DFT results

LuGaCO (R-3m); PBEsol; Debye temperature ΘD from the average sound velocity 485.0 K
intermetallic RuPt5 (C2/m); PBEsol; Debye temperature ΘD from the average sound velocity 311.3 K
In2SSe2 (Imm2); PBEsol; Debye temperature ΘD from the average sound velocity 178.3 K
lead aluminum sulfide PbAl2S4 (I422); PBEsol; Debye temperature ΘD from the average sound velocity 287.2 K
intermetallic Au2In (I4/mmm); AM05; Debye temperature ΘD from the average sound velocity 142.2 K
zirconium palladium germanide ZrPdGe (P-6m2); PBEsol; Debye temperature ΘD from the average sound velocity 368.7 K
intermetallic La3Pt6CuAu2 (C2/m); PET-OMat-S (machine-learned potential); Debye temperature ΘD from the average sound velocity 151.2 K
yttrium indium nitride Y2InN (R-3m); PBEsol; Debye temperature ΘD from the average sound velocity 343.8 K
cesium calcium iodide Cs2CaI4 (I4/mmm); PBEsol; Debye temperature ΘD from the average sound velocity 103.8 K
HfNiSi2 (Pmn21); PBEsol; Debye temperature ΘD from the average sound velocity 398.6 K
Be2TeO (Cm); PET-OMAD-S (machine-learned potential); Debye temperature ΘD from the average sound velocity 347.9 K
tin zinc oxide Sn2ZnO3 (C2/m); PBEsol; Debye temperature ΘD from the average sound velocity 214.5 K
ordered Li0.5Na0.5NbO3 (Pmm2); PBEsol; Debye temperature ΘD from the average sound velocity 567.9 K
zinc nitride Zn2N (Pnnm); PBEsol; Debye temperature ΘD from the average sound velocity 266.2 K
intermetallic AgLaYAl (F-43m); PBEsol; Debye temperature ΘD from the average sound velocity 212.8 K
tin selenide Sn3Se4 (C2/m); PBEsol; Debye temperature ΘD from the average sound velocity 170.7 K
barium rhodium silicide BaRhSi2 (R-3m); PBEsol; Debye temperature ΘD from the average sound velocity 306.9 K
Ti2InS (R3m); PBEsol; Debye temperature ΘD from the average sound velocity 423.2 K
Sr2AsCl (R-3m); BEEF-vdW; Debye temperature ΘD from the average sound velocity 221.6 K
lead cadmium tin telluride Pb4CdSnTe6 (P-3m1); PBEsol; Debye temperature ΘD from the average sound velocity 171.2 K
intermetallic MgSc2In (P4/mmm); PBEsol; Debye temperature ΘD from the average sound velocity 351.7 K
Ta2AsPO10 (P-4m2); PBEsol; Debye temperature ΘD from the average sound velocity 482.0 K
Be2Zn3S4Se (I-4m2); HSE06; Debye temperature ΘD from the average sound velocity 422.6 K
KCu3SSe (P3m1); HSE06; Debye temperature ΘD from the average sound velocity 170.2 K
Sr5Sb2OTe (P4/mmm); PBEsol; Debye temperature ΘD from the average sound velocity 240.1 K
intermetallic Ba2SrMg (P4/mmm); PBEsol; Debye temperature ΘD from the average sound velocity 141.9 K
hafnium lead oxide HfPbO4 (Pmmm); PBEsol; Debye temperature ΘD from the average sound velocity 392.8 K
scandium gallium aluminum nitride ScGaAlN3 (P63mc); PBEsol; Debye temperature ΘD from the average sound velocity 606.2 K
Al2NP (Pmn21); PET-OMAD-S (machine-learned potential); Debye temperature ΘD from the average sound velocity 597.2 K
Ba2CaSbBr2Cl (P4/mmm); PBEsol; Debye temperature ΘD from the average sound velocity 196.3 K
ordered Mg0.75Cd0.25O (P4/nmm); PBEsol; Debye temperature ΘD from the average sound velocity 635.8 K
lithium zinc phosphate (LiZnPO4) (I-4); PBEsol; Debye temperature ΘD from the average sound velocity 426.6 K